{"compound": "LuCoPb", "space_group": "P63/mmc, #194", "method": "AM05", "calculated bandgap energy [eV]": 0.00}
{"compound": "SrHfPb2O6", "space_group": "P4mm, #99", "method": "r2SCAN meta-GGA", "calculated bandgap energy [eV]": 1.10}
{"compound": "Ba2AlNbO6", "space_group": "Fm-3m, #225", "system": "biaxial ε∥ = +1%, (111) plane", "method": "DD-r2SCANH", "calculated bandgap energy [eV]": 5.18}
{"compound": "SnCd2HgS4", "space_group": "I-42m, #121", "method": "MN15", "calculated bandgap energy [eV]": 3.12}
{"compound": "zincblende CdSe", "method": "DFT-LDA", "calculated bandgap energy [eV]": 0.37, "lab value": "band gap 1.7 eV (zincblende, 300 K)"}
{"compound": "BiSbSeTe2", "system": "freestanding sheet", "method": "HSE06@PBE", "calculated bandgap energy [eV]": 1.21}
{"compound": "CdSn5O6", "system": "sheet", "method": "r2SCAN meta-GGA", "calculated bandgap energy [eV]": 1.77}
{"compound": "Pb8Se5STe2", "space_group": "F222, #22", "method": "HSE06 hybrid DFT", "calculated bandgap energy [eV]": 0.67}
{"compound": "MnCrB4", "space_group": "P6/mmm, #191", "method": "MS-PBEl", "calculated bandgap energy [eV]": 0.00}
{"compound": "Zr6AlSi", "space_group": "P-6m2, #187", "method": "HSE06 hybrid DFT", "calculated bandgap energy [eV]": 0.00}
{"compound": "Pd6In2SnSb", "space_group": "P-6m2, #187", "system": "at the lattice parameters of Ni6In2SnSb", "method": "DFT (PBEsol)", "calculated bandgap energy [eV]": 0.00}
{"compound": "H4Hg2P2BrCl", "space_group": "Pmm2, #25", "method": "DD-r2SCANH", "calculated bandgap energy [eV]": 4.37}